DFT results

At the HSE06 level, Co substituting for Al in corundum (Al2O3) (remark: this method missed its lab check on levels) shows a free-to-bound emission linewidth at 300 K (hole capture in charge state -2) of 0.78 eV.
According to DD-RSH-CAM, Ba on C's site in 4H-SiC in P63mc (on the 2b site with 4 Si neighbours at a mean 1.88 Å) (remark: a charge may not be stable) has a free-to-bound emission linewidth at 300 K (hole capture in charge state +1) of 0.30 eV.
At the DD-RSH-CAM level, Hf on Ga's site in zinc-blende GaAs in F-43m (remark: this method missed its lab check on levels) shows a free-to-bound emission linewidth at 300 K (hole capture in charge state 0) of 0.19 eV.
At the DD-RSH-CAM level, Nb on In's site in zinc-blende InAs in F-43m (remark: this method missed its lab check on levels) shows a free-to-bound emission linewidth at 300 K (hole capture in charge state 0) of 0.19 eV.
At the DD-RSH-CAM level, a W interstitial in corundum-type Ga2O3 (remark: a lower state may be missing; an unsure finite-size correction; this method missed its lab check on levels) shows a photoluminescence linewidth at 300 K for recombination of a conduction-band electron with the defect in charge state +6 of 0.76 eV.
At the HSE06 level, Be substituting for Si in alpha-quartz SiO2 in P3221, #154 shows a photoluminescence linewidth at 300 K for recombination of a conduction-band electron with the defect in charge state -1 of 0.95 eV.
According to DD-RSH-CAM, Ta substituting for Li in trigonal NbLiO3 has a free-to-bound emission linewidth at 300 K (hole capture in charge state +3) of 0.67 eV.
At the DD-RSH-CAM level, Pb substituting for In in InAl7N8 (indium aluminum nitride) in Cm, #8 (ordered phase of the alloy) (remark: a charge may not be stable; this method missed its lab check on levels) shows a free-to-bound emission linewidth at 300 K (hole capture in charge state 0) of 0.63 eV.
At the HSE06 level, a Pd interstitial in rutile TiO2 (remark: a lower state may be missing; a charge may not be stable; this method missed its lab check on levels) shows a free-to-bound emission linewidth at 300 K (hole capture in charge state +3) of 0.71 eV.
At the HSE06 level, Si substituting for Al in ScAl7N8 (scandium aluminum nitride) in Cm, #8 (atomically ordered alloy, substitution at the 4b Wyckoff site, 4 neighbouring N atoms, average site–N distance 1.89 Å) (remark: a lower state may be missing; a charge may not be stable; this method missed its lab check on levels) shows a free-to-bound emission linewidth at 300 K (hole capture in charge state 0) of 0.76 eV.
At the DD-RSH-CAM level, W substituting for B in h-BN in P63/mmc, #194 shows a free-to-bound emission linewidth at 300 K (hole capture in charge state 0) of 0.69 eV.
At the HSE06 level, a W interstitial in wurtzite CdSe (remark: a lower state may be missing; this method missed its lab check on levels) shows a free-to-bound emission linewidth at 300 K (hole capture in charge state +2) of 0.44 eV.
According to DD-RSH-CAM, Sb substituting for Ti in tetragonal TiBaO3 (remark: the perfect host is probably unstable at 0 K; this method missed its lab check on levels) has a free-to-bound emission linewidth at 300 K (hole capture in charge state 0) of 0.72 eV.
At the HSE06 level, a N interstitial in B4C in Cm, #8 (remark: a lower state may be missing; this method missed its lab check on levels) shows a photoluminescence linewidth at 300 K for recombination of a conduction-band electron with the defect in charge state 0 of 0.37 eV.
At the HSE06 level, B substituting for F in fluorite CaF2 (remark: a charge may not be stable) shows a free-to-bound emission linewidth at 300 K (hole capture in charge state +1) of 1.11 eV.
According to HSE06, As substituting for O in YAG (Al5Y3O12) in Ia-3d, #230 (remark: not checked against measurements) has a free-to-bound emission linewidth at 300 K (hole capture in charge state -1) of 0.68 eV.
At the HSE06 level, Fe substituting for Zr in monoclinic ZrO2 in P21/c, #14 (remark: this method missed its lab check on levels) shows a free-to-bound emission linewidth at 300 K (hole capture in charge state -2) of 0.65 eV.
At the HSE06 level, C substituting for O in HfZrO4 (hafnium zirconium oxide) in P-1, #2 (at the 2i position of the ordered alloy, a site surrounded by 1 Hf, 2 Zr and 1 O atoms at 2.20 Å on average) shows a photoluminescence linewidth at 300 K for recombination of a conduction-band electron with the defect in charge state +4 of 0.78 eV.
According to HSE06, Co substituting for Mg in MgO (magnesium oxide) in Fm-3m, #225 (remark: this method missed its lab check on levels) has a free-to-bound emission linewidth at 300 K (hole capture in charge state -1) of 0.76 eV.
According to DD-RSH-CAM, As on S's site in zinc-blende ZnS in F-43m (remark: this method missed its lab check on levels) has a photoluminescence linewidth at 300 K for recombination of a conduction-band electron with the defect in charge state 0 of 0.41 eV.
At the HSE06 level, interstitial Pd in C in Fd-3m (remark: a lower state may be missing; not converged with the cell's size; this method missed its lab check on levels) shows a free-to-bound emission linewidth at 300 K (hole capture in charge state -1) of 0.33 eV.
According to HSE06, Pt substituting for In in zinc-blende InP has a free-to-bound emission linewidth at 300 K (hole capture in charge state -1) of 0.23 eV.
At the HSE06 level, B on N's site in Ta3N5 in Cmcm (on the 4c site with 4 Ta neighbours at a mean 2.14 Å) (remark: an unsure finite-size correction) shows a free-to-bound emission linewidth at 300 K (hole capture in charge state +5) of 0.53 eV.
According to HSE06, Ta substituting for Al in GaAl7N8 (gallium aluminum nitride) in Cm, #8 (atomically ordered alloy, substitution at the 4b Wyckoff site, 4 neighbouring N atoms, average site–N distance 1.89 Å) has a free-to-bound emission linewidth at 300 K (hole capture in charge state +1) of 0.64 eV.
At the HSE06 level, Nb substituting for Ge in rhombohedral GeTe (remark: this method missed its lab check on levels) shows a photoluminescence linewidth at 300 K for recombination of a conduction-band electron with the defect in charge state +1 of 0.19 eV.
According to DD-RSH-CAM, Ge on Ga's site in zinc-blende GaP in F-43m (remark: a lower state may be missing; a charge may not be stable; this method missed its lab check on levels) has a free-to-bound emission linewidth at 300 K (hole capture in charge state 0) of 0.30 eV.
According to DD-RSH-CAM, N substituting for O in zincite (ZnO) (remark: this method missed its lab check on levels) has a free-to-bound emission linewidth at 300 K (hole capture in charge state -1) of 0.55 eV.
At the HSE06 level, Sn on Zn's site in zinc-blende ZnSe in F-43m shows a free-to-bound emission linewidth at 300 K (hole capture in charge state +1) of 0.39 eV.
According to DD-RSH-CAM, Ni on Al's site in wurtzite AlN in P63mc (remark: this method missed its lab check on levels) has a photoluminescence linewidth at 300 K for recombination of a conduction-band electron with the defect in charge state 0 of 0.67 eV.
According to DD-RSH-CAM, Cd substituting for Si in sinoite (Si2ON2) has a photoluminescence linewidth at 300 K for recombination of a conduction-band electron with the defect in charge state -1 of 0.81 eV.
According to HSE06, Er substituting for Sn in rutile SnO2 in P42/mnm, #136 (remark: a lower state may be missing; not checked against measurements) has a photoluminescence linewidth at 300 K for recombination of a conduction-band electron with the defect in charge state 0 of 0.66 eV.
According to DD-RSH-CAM, Cu substituting for Ga in wurtzite GaN (remark: this method missed its lab check on levels) has a photoluminescence linewidth at 300 K for recombination of a conduction-band electron with the defect in charge state 0 of 0.49 eV.